Relaxed structures from a DFT study of C on Si's site near the interface of SiO2 on the polar faces of 4H-SiC (model 3)

They can include metastable forms and reference structures, such as a clean host or a free molecule. Learned potentials proposed many of the starting structures, and made any amorphous part.

A periodic cell (C92H8O62Si118, charge +1, net moment 1 μB), relaxed in r2SCAN:
280
Lattice="11.0972 0 0 -0.4268 11.089 0 -0.2774 0.1456 26.3739" pbc="T T T"
C 7.152 3.785 0.633
C 4.137 4.499 0.615
C 3.309 7.492 0.615
C 0.052 0.055 0.734
C 8.052 0.801 0.653
C 5.042 1.534 0.684
C 1.978 2.178 0.735
C 10.147 3.017 0.716
C 1.176 5.224 0.737
C 5.537 9.658 0.675
C 9.312 5.975 0.768
C 6.33 6.721 0.757
C 0.354 8.177 0.778
C 8.53 8.986 0.798
C 2.435 10.423 0.822
Si 3.733 2.76 1.236
Si 9.78 1.27 1.266
Si 6.753 2.044 1.281
Si 0.734 3.507 1.333
Si 8.857 4.252 1.299
Si 5.866 4.991 1.292
Si 2.884 5.743 1.274
Si 8.043 7.211 1.333
Si 5.04 7.955 1.311
Si 4.212 10.893 1.275
Si -0.093 6.46 1.354
Si 2.043 8.659 1.372
Si 10.241 9.447 1.396
Si 7.196 10.197 1.356
Si 1.623 0.543 1.619
C 9.736 1.275 3.191
C 6.732 2.025 3.179
C 3.726 2.758 3.162
C 0.754 3.496 3.221
C 8.859 4.237 3.197
C 5.866 4.98 3.184
C 2.89 5.731 3.181
C -0.093 6.46 3.239
C 8.024 7.218 3.221
C 5.02 7.945 3.201
C 7.176 10.165 3.231
C 4.175 10.889 3.191
C 2.045 8.67 3.255
C 10.183 9.426 3.274
C 1.618 0.541 3.405
Si 6.306 0.3 3.838
Si 8.44 2.51 3.825
Si 5.442 3.256 3.811
Si 2.463 4.001 3.829
Si 7.579 5.476 3.828
Si 4.59 6.217 3.829
Si 6.73 8.435 3.846
Si 3.348 1.046 3.884
Si 0.311 1.792 3.905
Si 10.564 4.737 3.852
Si 1.612 6.944 3.868
Si 9.727 7.697 3.874
Si 3.748 9.17 3.86
Si 0.768 9.884 3.946
Si 8.882 10.653 3.869
C 6.293 0.288 5.736
C 8.431 2.505 5.725
C 5.437 3.249 5.713
C 2.457 3.995 5.731
C 10.565 4.734 5.746
C 7.572 5.471 5.725
C 4.582 6.212 5.724
C 6.715 8.425 5.74
C 3.322 1.038 5.771
C 0.315 1.779 5.784
C 1.604 6.948 5.759
C 9.712 7.692 5.764
C 3.733 9.168 5.754
C 0.754 9.895 5.817
C 8.863 10.642 5.762
Si 6.718 2.014 6.348
Si 5.86 4.977 6.346
Si 1.605 0.543 6.413
Si 9.706 1.277 6.384
Si 3.736 2.765 6.37
Si 0.75 3.506 6.384
Si 8.855 4.234 6.351
Si 2.883 5.717 6.374
Si -0.104 6.46 6.386
Si 7.998 7.196 6.365
Si 5.007 7.931 6.373
Si 2.035 8.664 6.413
Si 10.135 9.41 6.416
Si 7.148 10.144 6.375
Si 4.162 10.884 6.388
C 6.705 2.005 8.231
C 8.849 4.234 8.231
C 5.843 4.977 8.23
C 7.989 7.196 8.247
C 1.588 0.539 8.308
C 9.7 1.27 8.26
C 3.718 2.76 8.251
C 0.743 3.501 8.269
C 2.865 5.719 8.263
C -0.113 6.468 8.273
C 4.988 7.925 8.263
C 2.016 8.667 8.302
C 10.126 9.413 8.306
C 7.137 10.133 8.264
C 4.139 10.875 8.273
Si 7.13 3.74 8.838
Si 10.97 0.049 8.947
Si 7.995 0.772 8.877
Si 4.988 1.516 8.874
Si 2.022 2.267 8.923
Si 10.127 2.991 8.878
Si 4.134 4.479 8.888
Si 1.161 5.228 8.904
Si 9.271 5.966 8.869
Si 6.283 6.701 8.873
Si 3.283 7.433 8.933
Si 8.424 8.905 8.927
Si 5.424 9.645 8.898
Si 2.434 10.383 8.948
Si 0.312 8.19 8.95
C 7.114 3.739 10.701
C 9.265 5.965 10.741
C 7.985 0.76 10.754
C 4.97 1.503 10.751
C 2.017 2.269 10.825
C 10.117 2.981 10.757
C 4.109 4.479 10.777
C 1.139 5.232 10.789
C 6.274 6.704 10.751
C 3.259 7.429 10.847
C 8.425 8.893 10.839
C 5.411 9.636 10.784
C 0.301 8.203 10.867
C 2.412 10.378 10.864
C 10.526 11.147 10.861
Si 6.688 2.004 11.298
Si 8.831 4.231 11.302
Si 5.828 4.979 11.325
Si 3.742 2.753 11.447
Si 0.712 3.507 11.403
Si -0.144 6.465 11.419
Si 7.979 7.145 11.433
Si 4.981 7.91 11.415
Si 7.123 10.127 11.403
Si 4.135 10.869 11.424
Si 1.566 0.554 11.484
Si 9.646 1.291 11.467
Si 2.826 5.701 11.469
Si 10.116 9.43 11.532
Si 1.995 8.66 11.565
C 6.679 1.973 13.108
C 8.838 4.228 13.118
C 5.795 4.988 13.15
C 0.692 3.529 13.272
C -0.17 6.468 13.279
C 7.969 7.097 13.348
C 4.974 7.873 13.291
C 7.106 10.099 13.273
C 4.141 10.85 13.31
C 1.559 0.593 13.377
C 9.599 1.306 13.422
C 3.785 2.745 13.377
C 2.803 5.677 13.405
C 10.114 9.454 13.49
C 1.996 8.646 13.604
Si 6.28 0.31 13.796
Si 10.45 4.753 13.822
Si 3.324 1.017 13.938
Si 0.219 1.849 13.934
Si 8.236 2.644 13.887
Si 5.606 3.285 13.89
Si 2.423 3.91 13.94
Si 7.488 5.256 13.891
Si 4.549 6.139 13.884
Si 6.694 8.341 13.852
Si 9.653 7.668 13.983
Si 3.796 9.129 14.036
Si 8.745 10.649 14.019
Si 1.458 6.843 14.114
Si 0.745 10.002 14.153
C 7.113 3.723 15.119
O 6.425 0.524 15.409
O 10.173 4.874 15.445
O 0.135 2.15 15.543
O 4.618 5.951 15.516
H 9.647 7.618 15.46
O 6.683 8.227 15.476
O 3.39 0.855 15.564
O 2.352 3.619 15.555
O 8.44 10.637 15.65
O 1.074 6.481 15.722
O 4.206 9.116 15.656
O 0.906 10.359 15.792
H 7.126 3.71 16.204
Si 1.22 2.91 16.502
Si 5.551 8.724 16.523
Si 7.098 11.078 16.468
Si 2.332 0.279 16.65
Si 0.032 5.519 16.601
Si 4.59 6.08 17.112
O 0.665 4.186 17.336
O 6.299 9.928 17.306
O 7.923 1.186 17.447
O 1.74 1.641 17.367
O 5.251 7.499 17.53
O 3.007 6.199 17.585
O 5.284 4.809 17.79
O 10.234 6.223 17.765
O 2.638 10.589 17.852
C 2.78 6.736 18.779
O 1.632 7.392 18.786
Si 7.608 1.698 18.923
O 7.019 3.201 18.874
Si 5.707 4.101 19.184
Si 9.815 6.464 19.324
Si 2.672 10.536 19.468
O 8.214 6.598 19.554
O 6.547 0.729 19.687
O 9.012 1.65 19.734
O 4.511 3.158 19.717
O 3.532 6.63 19.716
O 10.455 7.893 19.794
O 3.942 9.602 19.865
O 1.299 9.781 19.933
Si 0.91 8.226 20.046
O 3.14 0.921 20.141
O 6.096 5.224 20.267
O 10.422 5.265 20.262
O 6.021 7.899 20.424
Si 6.931 6.571 20.564
Si 3.921 2.159 20.853
Si 4.885 8.903 20.997
Si 6.353 0.594 21.304
Si 9.111 1.727 21.341
O 1.347 7.655 21.476
O 5.104 1.51 21.747
O 9.491 3.234 21.729
Si 10.429 4.546 21.721
O 5.685 10.139 21.714
O 3.018 3.02 21.867
O 10.184 0.7 21.979
O 7.681 1.25 21.966
O 7.41 6.46 22.112
O 3.927 8.159 22.07
O 2.938 5.699 22.194
O 0.789 4.178 22.281
Si 2.615 7.271 22.395
Si 2.357 4.264 22.646
O 9.782 5.525 22.818
O 8.783 9.66 23.234
Si 8.353 6.019 23.332
Si 9.539 11.083 23.41
O 2.119 7.578 23.945
O -0.089 11.035 24.093
O 2.667 4.213 24.262
O 8.717 7.286 24.255
O 7.674 4.985 24.358
Si 8.112 8.748 24.393
O 9.081 0.837 24.462
O 6.505 8.637 24.518
O 7.231 2.467 24.639
O 5.248 4.049 24.611
O 4.015 9.113 24.719
O 5.998 11.128 24.659
O 4.173 6.392 24.811
Si 6.768 3.906 25.134
Si 3.924 4.809 25.121
Si 3.259 7.721 25.106
Si 7.637 1.017 25.167
Si 5.44 9.692 25.188
Si 0.83 0.393 25.55
O 1.397 1.965 25.71
O 8.596 9.422 25.779
O 1.777 10.578 25.788
H 4.759 1.663 25.959
H 9.907 3.181 25.991
H 0.852 5.362 26.012
H 6.073 6.869 26.037
H 9.06 6.145 26.051
H 0.076 8.333 26.054

A periodic cell (C92H8O62Si118, charge +1, net moment 1 μB), relaxed in r2SCAN:
280
Lattice="11.0972 0 0 -0.4268 11.089 0 -0.2774 0.1456 26.3739" pbc="T T T"
C 7.148 3.784 0.642
C 4.13 4.5 0.603
C 3.312 7.49 0.634
C 0.055 0.06 0.742
C 8.052 0.803 0.663
C 5.04 1.532 0.692
C 10.144 3.021 0.722
C 1.171 5.229 0.745
C 5.537 9.657 0.684
C 1.972 2.19 0.752
C 9.31 5.976 0.778
C 6.33 6.721 0.766
C 0.354 8.178 0.789
C 8.531 8.99 0.812
C 2.433 10.415 0.84
Si 3.726 2.755 1.232
Si 9.788 1.272 1.268
Si 6.75 2.041 1.287
Si 0.738 3.505 1.331
Si 8.858 4.251 1.304
Si 5.861 4.99 1.292
Si 2.881 5.74 1.276
Si 8.045 7.212 1.339
Si 5.043 7.954 1.323
Si 4.206 10.891 1.278
Si -0.092 6.462 1.359
Si 2.046 8.664 1.379
Si 10.247 9.452 1.399
Si 7.198 10.197 1.364
Si 1.638 0.548 1.617
C 9.734 1.277 3.196
C 6.729 2.026 3.185
C 3.723 2.76 3.165
C 0.748 3.499 3.228
C 8.854 4.238 3.205
C 5.861 4.98 3.187
C 2.887 5.728 3.186
C -0.096 6.459 3.248
C 8.021 7.218 3.228
C 5.019 7.944 3.212
C 7.173 10.166 3.239
C 4.172 10.888 3.198
C 2.043 8.665 3.266
C 10.181 9.426 3.281
C 1.617 0.543 3.409
Si 6.302 0.3 3.839
Si 8.439 2.509 3.824
Si 5.437 3.255 3.811
Si 2.457 3.998 3.828
Si 7.576 5.474 3.828
Si 4.586 6.213 3.83
Si 6.729 8.434 3.848
Si 3.345 1.046 3.883
Si 0.312 1.791 3.902
Si 10.563 4.735 3.852
Si 1.61 6.942 3.87
Si 9.727 7.696 3.874
Si 3.745 9.169 3.861
Si 0.769 9.885 3.942
Si 8.883 10.654 3.868
C 6.288 0.289 5.74
C 8.425 2.504 5.73
C 5.431 3.249 5.718
C 2.45 3.992 5.737
C 7.566 5.468 5.731
C 4.577 6.209 5.731
C 6.711 8.423 5.745
C 3.319 1.038 5.776
C 0.311 1.778 5.787
C 10.558 4.731 5.754
C 1.6 6.943 5.768
C 9.707 7.689 5.77
C 3.729 9.165 5.76
C 0.752 9.894 5.818
C 8.858 10.642 5.765
Si 6.711 2.015 6.345
Si 8.847 4.232 6.349
Si 5.853 4.975 6.344
Si 1.6 0.543 6.405
Si 9.701 1.278 6.379
Si 3.729 2.767 6.368
Si 0.742 3.504 6.382
Si 2.876 5.712 6.375
Si -0.11 6.457 6.384
Si 7.993 7.193 6.362
Si 5.001 7.928 6.37
Si 2.029 8.662 6.409
Si 10.132 9.41 6.406
Si 7.142 10.144 6.364
Si 4.157 10.883 6.383
C 6.697 2.005 8.238
C 8.84 4.229 8.239
C 5.838 4.971 8.24
C 1.584 0.537 8.307
C 9.694 1.27 8.263
C 3.711 2.76 8.259
C 0.734 3.497 8.278
C 2.862 5.711 8.274
C -0.119 6.462 8.28
C 7.983 7.191 8.256
C 4.982 7.919 8.268
C 2.01 8.661 8.303
C 10.123 9.411 8.3
C 7.129 10.131 8.257
C 4.133 10.87 8.272
Si 7.122 3.739 8.837
Si 10.965 0.048 8.932
Si 7.987 0.768 8.86
Si 4.975 1.512 8.865
Si 2.014 2.264 8.919
Si 10.116 2.992 8.878
Si 4.131 4.477 8.892
Si 1.154 5.223 8.904
Si 9.266 5.957 8.865
Si 6.271 6.694 8.868
Si 3.274 7.428 8.929
Si 0.304 8.186 8.94
Si 8.419 8.911 8.899
Si 5.416 9.641 8.887
Si 2.425 10.379 8.937
C 7.975 0.752 10.738
C 4.954 1.494 10.744
C 7.108 3.734 10.72
C 2.008 2.265 10.829
C 10.103 2.981 10.776
C 4.112 4.472 10.808
C 1.135 5.223 10.797
C 9.257 5.953 10.754
C 6.265 6.691 10.765
C 3.25 7.418 10.85
C 8.423 8.909 10.814
C 5.403 9.625 10.78
C 0.292 8.194 10.862
C 2.402 10.368 10.856
C 10.52 11.146 10.851
Si 6.675 1.982 11.265
Si 8.822 4.22 11.314
Si 5.827 4.963 11.339
Si 9.635 1.276 11.445
Si 3.731 2.738 11.447
Si 0.707 3.501 11.408
Si -0.143 6.458 11.416
Si 7.983 7.176 11.358
Si 4.967 7.902 11.409
Si 7.113 10.124 11.382
Si 4.123 10.857 11.407
Si 1.562 0.544 11.469
Si 2.819 5.692 11.477
Si 10.117 9.43 11.51
Si 1.988 8.65 11.553
C 6.661 1.942 13.064
C 8.807 4.222 13.203
C 0.675 3.515 13.277
C 5.815 4.969 13.256
C -0.177 6.459 13.276
C 7.979 7.171 13.291
C 4.961 7.861 13.292
C 7.096 10.094 13.26
C 4.126 10.836 13.297
C 1.55 0.579 13.363
C 9.578 1.294 13.395
C 3.774 2.735 13.39
C 2.798 5.655 13.417
C 10.111 9.456 13.473
Si 7.533 5.436 13.614
C 1.986 8.63 13.59
Si 6.264 0.287 13.774
Si 6.667 8.363 13.84
Si 3.31 0.999 13.929
Si 0.203 1.823 13.909
Si 8.203 2.572 13.881
Si 5.588 3.201 13.898
Si 10.472 4.754 13.879
Si 4.517 6.148 13.925
Si 2.398 3.889 13.965
Si 9.679 7.682 13.968
Si 3.776 9.123 14.022
Si 8.739 10.64 14.001
Si 1.451 6.824 14.12
Si 0.745 9.986 14.133
C 6.988 3.234 15.235
O 6.417 0.499 15.39
H 9.61 7.62 15.441
O 0.086 2.06 15.517
O 10.223 4.887 15.478
O 6.659 8.203 15.466
O 3.381 0.834 15.553
O 2.282 3.575 15.575
O 4.545 5.999 15.568
O 4.193 9.122 15.644
O 8.438 10.634 15.634
O 1.099 6.448 15.71
O 0.914 10.308 15.776
H 7.061 3.447 16.295
Si 1.137 2.832 16.498
Si 5.535 8.743 16.512
Si 7.101 11.08 16.456
Si 2.325 0.241 16.63
Si 0.043 5.511 16.745
Si 4.655 6.096 17.16
O 6.306 9.93 17.293
O 7.919 1.187 17.437
O 1.692 1.569 17.351
O 0.514 4.025 17.356
O 5.203 7.554 17.56
O 5.469 4.848 17.732
O 9.864 6.084 17.681
O 2.659 10.569 17.828
O 3.181 5.956 17.893
O 1.029 6.265 18.117
C 2.18 6.586 18.399
Si 7.658 1.688 18.93
O 7.132 3.222 18.904
Si 5.827 4.139 19.156
Si 9.799 6.494 19.258
O 2.356 7.521 19.277
Si 2.715 10.618 19.445
O -0.433 7.872 19.559
O 6.565 0.755 19.689
O 9.06 1.587 19.728
O 4.593 3.228 19.652
O 8.257 6.813 19.684
O 4.017 9.755 19.869
O 1.366 9.842 19.952
O 3.156 1.031 20.052
Si 1.015 8.285 20.097
O 6.137 5.314 20.207
O 10.389 5.313 20.231
O 5.948 7.936 20.471
Si 6.937 6.662 20.616
Si 3.951 2.25 20.784
Si 4.868 9.005 21.032
Si 6.359 0.654 21.311
Si 9.141 1.726 21.336
O 1.215 7.78 21.601
O 5.098 1.577 21.707
O 9.529 3.239 21.673
Si 10.416 4.584 21.68
O 3.043 3.153 21.754
O 5.693 10.206 21.768
O 10.186 0.692 21.994
O 7.688 1.316 21.956
O 3.812 8.262 22.009
O 2.885 5.818 22.088
O 0.789 4.251 22.235
O 7.334 6.487 22.175
Si 2.536 7.364 22.447
Si 2.36 4.358 22.578
O 9.735 5.539 22.774
O 8.785 9.66 23.243
Si 8.332 6.028 23.354
Si 9.543 11.082 23.432
O 2.1 7.598 24.005
O -0.086 11.037 24.104
O 2.691 4.286 24.18
O 8.725 7.289 24.269
O 7.687 4.976 24.375
Si 8.115 8.751 24.408
O 9.072 0.844 24.461
O 6.507 8.637 24.52
O 7.215 2.463 24.645
O 5.253 4.067 24.603
O 4.023 9.113 24.716
O 5.999 11.127 24.666
O 4.178 6.415 24.801
Si 6.766 3.903 25.149
Si 3.93 4.829 25.108
Si 3.267 7.734 25.146
Si 7.635 1.018 25.182
Si 5.446 9.693 25.202
Si 0.848 0.4 25.559
O 1.386 1.976 25.703
O 8.592 9.432 25.788
O 1.768 10.553 25.79
H 4.759 1.659 25.966
H 9.903 3.185 25.997
H 0.845 5.369 26.019
H 6.072 6.875 26.045
H 9.061 6.143 26.061
H 0.081 8.336 26.065

A periodic cell (C92H8O62Si118), relaxed in r2SCAN:
280
Lattice="11.0972 0 0 -0.4268 11.089 0 -0.2774 0.1456 26.3739" pbc="T T T"
C 7.151 3.789 0.631
C 4.133 4.5 0.612
C 3.31 7.493 0.626
C 0.054 0.06 0.736
C 8.054 0.805 0.654
C 5.041 1.535 0.687
C 1.972 2.191 0.747
C 10.145 3.023 0.717
C 1.172 5.231 0.74
C 5.538 9.661 0.679
C 9.31 5.979 0.771
C 6.331 6.724 0.762
C 0.354 8.18 0.784
C 8.532 8.99 0.807
C 2.433 10.417 0.834
Si 3.726 2.756 1.234
Si 9.789 1.274 1.265
Si 6.752 2.045 1.28
Si 0.739 3.507 1.329
Si 8.859 4.253 1.3
Si 5.863 4.992 1.291
Si 2.881 5.742 1.275
Si 8.045 7.214 1.338
Si 5.042 7.957 1.318
Si 4.206 10.894 1.275
Si -0.092 6.464 1.355
Si 2.046 8.666 1.376
Si 10.247 9.454 1.397
Si 7.199 10.199 1.359
Si 1.638 0.55 1.613
C 9.733 1.279 3.191
C 6.73 2.028 3.178
C 3.723 2.761 3.162
C 0.748 3.5 3.223
C 8.854 4.24 3.198
C 5.862 4.982 3.183
C 2.886 5.731 3.181
C -0.097 6.462 3.241
C 8.02 7.22 3.224
C 5.018 7.947 3.205
C 7.173 10.168 3.232
C 4.171 10.89 3.192
C 2.042 8.669 3.26
C 10.18 9.429 3.276
C 1.615 0.544 3.404
Si 6.302 0.302 3.837
Si 8.439 2.511 3.822
Si 5.437 3.257 3.809
Si 2.457 4 3.826
Si 10.562 4.737 3.85
Si 7.576 5.477 3.827
Si 4.586 6.216 3.828
Si 6.728 8.438 3.847
Si 3.344 1.047 3.882
Si 0.311 1.793 3.9
Si 1.608 6.945 3.868
Si 9.726 7.699 3.873
Si 3.744 9.171 3.86
Si 0.767 9.887 3.942
Si 8.882 10.655 3.868
C 6.287 0.29 5.736
C 8.424 2.506 5.724
C 5.431 3.251 5.712
C 2.45 3.995 5.73
C 10.557 4.735 5.746
C 7.565 5.472 5.725
C 4.575 6.213 5.724
C 6.709 8.427 5.74
C 3.316 1.038 5.771
C 0.308 1.78 5.782
C 1.597 6.947 5.76
C 9.706 7.693 5.764
C 3.726 9.169 5.755
C 0.747 9.896 5.816
C 8.856 10.643 5.761
Si 6.711 2.016 6.346
Si 8.847 4.236 6.349
Si 5.852 4.979 6.343
Si 1.597 0.544 6.407
Si 9.698 1.279 6.38
Si 3.728 2.767 6.366
Si 0.742 3.507 6.379
Si 2.873 5.717 6.371
Si -0.113 6.461 6.383
Si 7.991 7.197 6.363
Si 4.999 7.932 6.371
Si 2.026 8.665 6.41
Si 10.128 9.411 6.412
Si 7.141 10.146 6.372
Si 4.155 10.886 6.385
C 6.697 2.005 8.23
C 3.71 2.759 8.249
C 8.839 4.233 8.231
C 5.835 4.976 8.229
C 7.98 7.196 8.246
C 1.58 0.538 8.305
C 9.69 1.268 8.258
C 0.734 3.499 8.266
C 2.857 5.718 8.261
C -0.122 6.467 8.272
C 4.98 7.924 8.262
C 2.007 8.666 8.3
C 10.116 9.412 8.304
C 7.129 10.132 8.263
C 4.131 10.874 8.271
Si 7.118 3.74 8.834
Si 10.96 0.049 8.94
Si 7.984 0.772 8.873
Si 4.978 1.517 8.869
Si 2.012 2.267 8.915
Si 10.116 2.99 8.872
Si 4.124 4.48 8.882
Si 1.15 5.227 8.897
Si 9.259 5.966 8.865
Si 6.273 6.701 8.87
Si 3.273 7.433 8.927
Si 0.301 8.19 8.943
Si 8.413 8.905 8.923
Si 5.415 9.645 8.893
Si 2.424 10.383 8.941
C 4.96 1.501 10.746
C 7.1 3.737 10.7
C 9.253 5.963 10.74
C 7.972 0.756 10.753
C 2.006 2.266 10.82
C 10.104 2.978 10.752
C 4.099 4.477 10.773
C 1.127 5.229 10.785
C 6.263 6.702 10.751
C 3.248 7.426 10.843
C 8.413 8.891 10.839
C 5.401 9.633 10.782
C 0.289 8.2 10.862
C 2.402 10.375 10.859
C 10.515 11.144 10.856
Si 6.678 1.999 11.292
Si 8.819 4.226 11.291
Si 5.816 4.976 11.323
Si 3.732 2.75 11.435
Si 0.701 3.502 11.392
Si -0.154 6.462 11.409
Si 7.968 7.143 11.43
Si 4.971 7.907 11.409
Si 7.112 10.122 11.401
Si 4.125 10.866 11.413
Si 1.556 0.549 11.472
Si 9.636 1.285 11.457
Si 2.815 5.695 11.457
Si 10.106 9.427 11.524
Si 1.985 8.655 11.553
C 6.664 1.97 13.104
C 8.819 4.224 13.107
C 5.778 4.988 13.153
C 0.676 3.523 13.264
C -0.183 6.464 13.274
C 4.958 7.872 13.288
C 7.089 10.093 13.277
C 4.128 10.849 13.302
C 1.547 0.588 13.368
C 9.583 1.3 13.416
C 3.771 2.744 13.367
C 2.788 5.671 13.396
C 7.953 7.096 13.355
C 10.102 9.451 13.487
C 1.981 8.64 13.595
Si 6.267 0.308 13.791
Si 10.432 4.746 13.799
Si 3.313 1.016 13.922
Si 0.205 1.839 13.918
Si 8.224 2.638 13.875
Si 5.592 3.28 13.882
Si 2.408 3.903 13.927
Si 7.475 5.251 13.885
Si 4.529 6.139 13.879
Si 6.675 8.333 13.86
Si 9.643 7.664 13.976
Si 3.779 9.129 14.022
Si 8.731 10.643 14.013
Si 1.449 6.834 14.099
Si 0.736 9.996 14.142
C 7.104 3.716 15.112
O 6.413 0.524 15.408
O 10.139 4.872 15.422
O 0.122 2.128 15.53
O 2.336 3.606 15.544
O 4.57 5.977 15.519
H 9.647 7.615 15.455
O 6.636 8.207 15.489
O 3.382 0.863 15.55
O 4.175 9.132 15.646
O 8.424 10.621 15.648
O 1.078 6.455 15.718
O 0.91 10.348 15.785
H 7.12 3.704 16.197
Si 1.206 2.89 16.484
Si 5.501 8.727 16.526
Si 7.083 11.068 16.464
Si 2.333 0.276 16.634
Si 0.014 5.493 16.566
Si 4.547 6.082 17.114
O 0.623 4.158 17.305
O 6.272 9.925 17.305
O 7.928 1.173 17.444
O 1.727 1.628 17.358
O 3.01 6.011 17.647
O 5.15 7.523 17.552
O 10.265 6.224 17.747
O 5.351 4.849 17.758
O 2.663 10.606 17.835
C 2.382 6.262 18.794
Si 7.646 1.715 18.915
O 7.094 3.236 18.856
O 2.021 7.551 18.872
Si 5.773 4.13 19.144
Si 9.85 6.481 19.304
Si 2.711 10.578 19.449
O 8.255 6.711 19.536
O 2.121 5.422 19.608
O 6.57 0.772 19.689
O 9.047 1.655 19.729
O 4.594 3.179 19.692
O -0.497 7.865 19.72
O 4.007 9.683 19.857
O 1.359 9.809 19.945
Si 1.033 8.235 20.037
O 3.168 0.975 20.1
O 6.12 5.291 20.207
O 10.344 5.255 20.251
O 6.019 7.93 20.406
Si 6.969 6.625 20.54
Si 3.953 2.205 20.82
Si 4.924 8.973 20.994
Si 6.378 0.643 21.306
Si 9.15 1.727 21.338
O 1.373 7.688 21.503
O 5.11 1.534 21.739
O 9.577 3.212 21.745
Si 10.454 4.564 21.713
O 5.739 10.182 21.725
O 3.056 3.084 21.82
O 10.184 0.661 21.967
O 7.7 1.31 21.959
O 3.933 8.197 22.01
O 7.435 6.481 22.086
O 0.836 4.275 22.248
O 3.033 5.763 22.192
Si 2.639 7.313 22.426
Si 2.404 4.328 22.605
O 9.783 5.519 22.818
O 8.791 9.649 23.238
Si 8.355 6.021 23.325
Si 9.547 11.073 23.416
O 2.136 7.603 23.962
O -0.085 11.04 24.095
O 2.682 4.248 24.225
O 7.658 4.984 24.329
O 8.715 7.282 24.254
O 9.074 0.836 24.447
Si 8.116 8.746 24.402
O 6.508 8.64 24.515
O 7.232 2.47 24.638
O 5.247 4.053 24.608
O 4.028 9.115 24.714
O 6.002 11.131 24.659
O 4.182 6.405 24.819
Si 6.766 3.908 25.136
Si 3.927 4.819 25.121
Si 3.271 7.731 25.135
Si 7.641 1.02 25.173
Si 5.448 9.697 25.199
Si 0.847 0.4 25.554
O 1.384 1.974 25.7
O 8.597 9.422 25.782
O 1.767 10.553 25.784
H 4.755 1.663 25.961
H 9.905 3.186 25.992
H 0.848 5.369 26.014
H 6.073 6.875 26.042
H 9.059 6.147 26.054
H 0.081 8.34 26.061
